Formula  Case  Theory  Remark  Result
amorphous In-Ga mixed oxide with a molar In-to-Ga ratio of 1:2  Ga atom (bonded to 4 O at 1.85 to 1.90 Å), pristine, quenched model 5  LAK on r²SCAN geometries  such values missed their lab check; a learned potential made the glass  quadrupole coupling C_Q of ⁷¹Ga 16.1 MHz
amorphous In-Ga mixed oxide with a molar In-to-Ga ratio of 1:5  Ga atom (bonded to 4 O; 3.48 Å from the defect) at an O vacancy holding one H (charge +1; as H on metal; the missing O was bonded to 1 In and 2 Ga; nearest metals Ga at 1.6 Å, Ga at 2.0 Å, In at 2.5 Å, Ga at 3.3 Å and Ga at 3.6 Å)  DFT-r2SCAN  such values missed their lab check; a learned potential made the glass  quadrupole coupling C_Q of ⁷¹Ga -14.6 MHz; field-gradient asymmetry η 0.75
Ga2O3 with an amorphous structure  Ga atom (bonded to 5 O; 3.02 Å from the defect) at an O vacancy holding two H (charge 0; as two H on metals; the missing O was bonded to 3 Ga; nearest metals Ga at 1.6 Å, Ga at 2.0 Å, Ga at 2.1 Å, Ga at 3.0 Å and Ga at 3.6 Å)  DFT-r2SCAN  such values missed their lab check; a learned potential made the glass  quadrupole coupling C_Q of ⁷¹Ga 20.9 MHz; field-gradient asymmetry η 0.33
amorphous In-Ga mixed oxide with a molar In-to-Ga ratio of 2:1  Ga atom (bonded to 4 O at 1.82 to 1.94 Å) (the lower in coupling of 2 such), pristine, quenched model 5  r²SCAN with semicore states  such values missed their lab check; a learned potential made the glass  quadrupole coupling C_Q of ⁷¹Ga 15.0 MHz
amorphous In-Ga-Zn oxide (In:Ga:Zn = 2:3:1)  Ga atom (neighbours O at 1.83, 1.87, 1.93, 2.03 and 2.09 Å; nearest metal Ga at 3.01 Å; 2.85 Å from the defect) at interstitial H (charge +1; as a hydroxyl; nearest metals Ga at 2.6 Å, Ga at 2.6 Å, In at 2.7 Å, Zn at 2.8 Å and Ga at 2.8 Å)  HSE06 on r²SCAN geometries  such values missed their lab check; a learned potential made the glass; includes a lasting rearrangement of the glass  quadrupole coupling C_Q of ⁷¹Ga 16.1 MHz; field-gradient asymmetry η 0.74
amorphous Ga-Zn mixed oxide with a molar Ga-to-Zn ratio of 5:1  Ga atom (bonded to 5 O; 3.30 Å from the defect) at an O vacancy holding one H (charge +1; as H on metal; the missing O was bonded to 3 Ga; nearest metals Ga at 1.7 Å, Ga at 2.3 Å, Ga at 2.5 Å, Ga at 2.9 Å and Ga at 3.3 Å)  HSE06 on r²SCAN geometries  such values missed their lab check; a learned potential made the glass  quadrupole coupling C_Q of ⁷¹Ga 20.9 MHz
amorphous Ga-Zn mixed oxide with a molar Ga-to-Zn ratio of 1:2  Ga atom (bonded to 5 O; 3.54 Å from the defect) at an O vacancy (charge +2; the missing O was bonded to 1 Ga and 2 Zn; nearest metals Zn at 1.8 Å, Ga at 1.9 Å, Zn at 2.2 Å, Ga at 3.1 Å and Zn at 3.4 Å)  LAK on r²SCAN geometries  such values missed their lab check; a learned potential made the glass; includes a lasting rearrangement of the glass; the sign means little, as η is near 1  quadrupole coupling C_Q of ⁷¹Ga 8.3 MHz
amorphous Ga-Zn mixed oxide with a molar Ga-to-Zn ratio of 2:1  Ga atom (with a share of the trapped electrons; neighbours O at 1.82, 1.88 and 1.93 Å; nearest metal Ga at 2.44 Å; 5.41 Å from the defect) at interstitial H (charge -1; as a hydroxyl; nearest metals Ga at 2.4 Å, Zn at 2.5 Å, Zn at 2.7 Å, Ga at 3.2 Å and Ga at 3.2 Å)  LAK on r²SCAN geometries  such values missed their lab check; a learned potential made the glass; metals trap two of the electrons  quadrupole coupling C_Q of ⁷¹Ga 16.3 MHz; field-gradient asymmetry η 0.80
amorphous Ga-Zn oxide (Ga:Zn = 1:1)  Ga atom (bonded to 4 O at 1.77 to 1.90 Å), defect-free, quenched sample 4  LAK on r²SCAN geometries  such values missed their lab check; a learned potential made the glass  quadrupole coupling C_Q of ⁷¹Ga -26.2 MHz
amorphous oxide with a metal composition of In:Ga:Zn = 1:4:1  Ga atom (bonded to 4 O; 3.91 Å from the defect) at an O vacancy (charge 0; the missing O was bonded to 1 In and 2 Ga; nearest metals In at 1.2 Å, Ga at 1.6 Å, Ga at 3.2 Å, Ga at 3.3 Å and Ga at 3.4 Å)  HSE06 on r²SCAN geometries  such values missed their lab check; a learned potential made the glass; includes a lasting rearrangement of the glass  quadrupole coupling C_Q of ⁷¹Ga -19.4 MHz